DFT results

InGaZnO4 quenched into the amorphous state at 270 K ps⁻¹, O atom (bonded to 2 In, 1 Ga and 1 Zn; 3.52 Å from the defect) at interstitial H (charge -1; as H on metal; nearest metals In at 1.8 Å, Zn at 2.1 Å, In at 2.8 Å, Ga at 3.1 Å and Zn at 3.3 Å) | r2SCAN (remark: such values missed their lab check; a learned potential made the glass; usually not the lowest form at this charge; includes a lasting rearrangement of the glass) | ¹⁷O quadrupole coupling constant (C_Q) 2.58 MHz | quadrupolar asymmetry 0.57